Simulation summary

Crystal, Space group, Case, Functional, Remark, Result, observed
ordered Hf0.5Ti0.5O2, I-4m2, "neutral antisite hafnium on the titanium sublattice, 30-atom supercell", r2SCAN meta-GGA, -, "avg. 1NN radial relaxation around the defect (+ outward, − inward) 0.077 Å; maximum host-atom displacement 0.098 Å", -
HfZr5N6, C2/m, -, PET-OMAD-S (machine-learned potential), -, "polycrystalline shear modulus in the Voigt-Reuss-Hill approximation 137.2 GPa; E_VRH 346.7 GPa; Poisson's ratio from the Hill-averaged bulk and shear moduli 0.264; speed of sound (longitudinal, polycrystalline) 7.094 km/s; polycrystalline transverse sound velocity 4.019 km/s; Debye temperature from elastic wave velocities 585.9 K", -
ordered AlP0.4As0.6, Cm, -, DFT (PBE), -, lattice parameter a 6.906 Å; unit-cell edge length b 3.988 Å; c-axis lattice parameter 16.44 Å, -
Li3Ga2, R-3m, "(0001) surface, 18.4 Å film", r2SCAN meta-GGA, -, theoretical bandgap energy 0.00 eV, -
Mg2CdHg3Te6, C2, -, r2SCAN meta-GGA, -, average volume per atom 34.9 Å³/atom, -
Pb3HgSeTe3, Amm2, "(010) surface plane, 18.2 Å thin film", rSCAN, doubtful: it includes the strain energy of another functional's geometry, E_surf 0.30 J/m^2, -
Si2CGe, P63mc, "carbon-site nitrogen, 1-in-8 replacement", MACE-MPA-0 (machine-learned potential), -, ΔE_sub -0.54 eV, -
ZrMoN2, P-6m2, -, DFT (PBE), -, average volume per atom 12.8 Å³/atom, -
In2Si2O7, C2/m, -, DFT-LDA, -, theoretical bandgap energy 3.12 eV, -
beta-Sn, I41/amd, "(100) surface, 17.3 Å film", DFT (PBEsol), -, density of states within about 0.2 eV of the Fermi energy 0.482 states/eV per atom, -
ordered In0.5Ga0.5Se, R3m, "indium-site cadmium, 1-in-7 replacement", PBE+D3(BJ), -, lattice parameter a 3.915 Å; c-axis lattice parameter 23.90 Å; average distance from the dopant site to its 4 nearest neighbors 2.635 Å; change in average atomic volume -0.796 %, -
hexagonal hafnium diboride, -, "neutral hafnium vacancy, +1.6% biaxial strain in the (0001) plane, 24-atom supercell", DFT (PBE), -, density of states within about 0.4 eV of the Fermi energy 0.156 states/eV per atom, -
MgYAg, P31m, "yttrium-site zirconium, 1-in-9 replacement", r2SCAN+D3(BJ)-ATM, doubtful: it includes the strain energy of another functional's geometry, ΔE_sub 1.01 eV, -
CoFe, Imma, "(001) surface, 7.9 Å film", DFT-LDA, -, work function φ 4.88 eV, -
ordered Ge0.5Si0.5O2, Pmmm, "germanium-site iron (site 1 of 2), dopant: Fe, 16.7%", DFT (PBEsol), -, net magnetic moment of the simulation cell (spin only) 1.999 μ_B; largest on-site spin moment 1.564 μ_B, -
KInGa2, Fm-3m, -, DFT (PBEsol), -, polycrystalline shear modulus in the Voigt-Reuss-Hill approximation 10.58 GPa; E_VRH 28.67 GPa; C11 50.26 GPa; C12 24.27 GPa; C44 9.22 GPa; highest zone-center phonon frequency of the computed cell 182.6 1/cm, -
YHg, Pm-3m, "(110) surface plane, 15.6 Å thin film", DFT (PBEsol), -, E_surf 1.03 J/m^2, -
YScAl2N4, R-3m, "neutral scandium vacancy, 32-atom supercell", vdW-DF-C09, "doubtful: the moment doesn't fit the electron count, so bands are partly filled on this k-mesh", net magnetic moment of the simulation cell (spin only) 1.802 μ_B; largest on-site spin moment 0.218 μ_B, -
wurtzite zinc(II) sulfide, P63mc, "(11-20) surface plane, 11.3 Å thin film", PBE+D3(BJ), -, electron affinity χ 3.52 eV, ZnS (phase not stated): electron affinity = 3.82 eV (300 K)
bcc wolfram, -, "(110) surface plane, 20.1 Å thin film", vdW-DF-cx, -, density of states within about 0.2 eV of the Fermi energy 0.581 states/eV per atom, -
CaPd2Si2, I4/mmm, "silicon-site arsenic, 1-in-10 replacement", WC, doubtful: it includes the strain energy of another functional's geometry, ΔE_sub 0.04 eV, -
SnPtSe4, P2/m, "sheet, 4 layers", rVV10, -, theoretical E_g (direct) 0.699 eV, -
Ti4SiPd, P-6m2, -, PET-MAD-S 1.6 (machine-learned potential), -, average volume per atom 15.6 Å³/atom, -
Pt3Ni5Si4, P3m1, -, r2SCAN meta-GGA, doubtful: it includes the strain energy of another functional's geometry, formation energy per atom -0.47 eV/atom, -
TiTa, Cmmm, -, EAM (force field), -, average volume per atom 17.9 Å³/atom, -
AgO4I, I-42m, "iodine-site tellurium, (001) biaxial strain ε_∥ = -1% (ordered-cell indexing), 12.5% Te", DFT (PBE), doubtful, net magnetic moment of the simulation cell (spin only) 0.999 μ_B; largest on-site spin moment 0.089 μ_B, -
Hf2CN, R-3m, "carbon-site oxygen, 1-in-7 replacement", DFT (PBEsol), -, lattice parameter a 3.214 Å; c-axis lattice parameter 15.74 Å; average distance from the dopant site to its 6 nearest neighbors 2.336 Å; change in average atomic volume -0.490 %, -
SnBiInTe4, R3m, -, optB86b-vdW, doubtful: it includes the strain energy of another functional's geometry, formation energy per atom -0.26 eV/atom, -
HfZr2S6, P-3m1, "(11-20) surface plane, 4.7 Å thin film", r2SCAN meta-GGA, -, electron affinity χ 4.79 eV, -
In3Al2As4Sb, Cm, -, DFT (PBEsol), -, "speed of sound (longitudinal, polycrystalline) 4.429 km/s; polycrystalline transverse sound velocity 2.418 km/s; Debye temperature from elastic wave velocities 267.4 K", -
high-temperature clinopyroxene LiCrSi2O6, -, "neutral antisite silicon on the chromium sublattice, 40-atom supercell", r2SCAN meta-GGA, -, "avg. 1NN radial relaxation around the defect (+ outward, − inward) -0.187 Å; maximum host-atom displacement 0.261 Å", -
manganese aluminum oxide spinel, -, "manganese-site bismuth, 1-in-8 replacement", DFT (PBE), -, ΔE_sub 4.92 eV, -